Calculated properties

We ran transition-state theory on rev-vdW-DF2//r2SCAN+rVV10 (no better than guessing on published processes) on the initial uptake of (1-ethyl-1,4-cyclohexadiene)(ethylbenzene)ruthenium after the inhibitor butylphosphonic acid (100 Pa; a full layer wherever it stays) on bare Ru(0001) versus amorphous SiO2 with 4.1 OH per nm² (precursor at 10 Pa) (remark: this method missed its lab check on sticking probabilities; first steps on ideal surfaces, not a film's selectivity; one patch of a glass that a learned potential made; the reference surface relaxed to a lower form; the slab has a lower form; this approach missed its lab check on selectivity; uptake on Ru(0001) may be too low; uptake on SiO2 may be too low) and found that its log10[uptake rate on Ru(0001) / uptake rate on SiO₂] at 150 °C is -46.7 and its log10[uptake rate on Ru(0001) / uptake rate on SiO₂] at 250 °C is -38.6.